Simulation summary

We ran r²SCAN on the LiMg14AlO16 (010) surface (Pmmm) and found that its surface energy σ is 1.1 J/m2. We ran r2SCAN+rVV10 on the LiSnTe2 (10-14) surface (R-3m) and found that its surface energy σ is 0.4 J/m2. When the Ba8Au5 (11-1) surface (C2/m) is calculated with r²SCAN, the surface energy σ is 0.3 J/m2. When the HgGa2Te4 (103) surface (I-42m) is calculated with r2SCAN+rVV10, the surface energy σ is 0.4 J/m2. We ran GGA-PBEsol on the Ta3Rh (221) surface (Pm-3n) and found that its surface energy σ is 3.1 J/m2. When the (10-11) surface of YAlTeO6 (P312) is calculated with r²SCAN (remark: may be polar), the surface energy σ is 1.5 J/m2. We ran r²SCAN on the K2RuO4 (210) surface (Pnma) (remark: perhaps lowered by a distortion) and found that its surface energy σ is 0.3 J/m2. We ran r2SCAN+rVV10 on the (111) surface of Pb5Bi4 (C2/m) (remark: perhaps lowered by a distortion) and found that its surface energy σ is 0.5 J/m2. We ran r²SCAN on the Ti2Ni3Be (21-30) surface (P63/mmc) and found that its surface energy σ is 2.5 J/m2. We ran r²SCAN on the double perovskite Sr2GdRuO6 (010) surface and found that its surface energy σ is 1.2 J/m2. When the (301) surface of YCrO3 (Pnma) is calculated with r2SCAN+U (remark: may be polar), the surface energy σ is 1.9 J/m2. We ran r2SCAN+rVV10 on the (101) surface of defect chalcopyrite ZnGa2Se4 (I-4) and found that its surface energy σ is 0.6 J/m2. When the (10-11) surface of Ce3Rh4 (R-3) is calculated with r²SCAN, the surface energy σ is 1.2 J/m2. When the beta-Mn-type Mo3Al2C (111) surface is calculated with r²SCAN, the surface energy σ is 2.3 J/m2. When the Y3PtO (001) surface (Cmcm) is calculated with r2SCAN+rVV10, the surface energy σ is 1.2 J/m2. We ran r²SCAN on the UNi8 (110) surface (I4/mmm) (ISPIN = 1) and found that its surface energy σ is 2.2 J/m2. When the Sm3GaS6 (221) surface (Cmc21) is calculated with r²SCAN, the surface energy σ is 0.6 J/m2. When the Pb15SnTe16 (310) surface (Im-3m) is calculated with r²SCAN, the surface energy σ is 0.2 J/m2. We ran r²SCAN on the La9Al5Se21 (01-12) surface (R3) and found that its surface energy σ is 0.6 J/m2. We ran r2SCAN+rVV10 on the Cs4SrBr6 (11-20) surface (R-3c) and found that its surface energy σ is 0.2 J/m2. We ran r²SCAN on the Sr2Pd2Sb (100) surface (C2/c) and found that its surface energy σ is 0.7 J/m2. We ran r2SCAN+rVV10 on the SrCu2O2 (103) surface (I41/amd) and found that its surface energy σ is 1.1 J/m2. When the BiInO4 (110) surface (P2/c) is calculated with r2SCAN+rVV10, the surface energy σ is 1.2 J/m2. We ran r²SCAN on the Co3Be5 (310) surface (Im-3m) (ISPIN = 1) and found that its surface energy σ is 3.0 J/m2.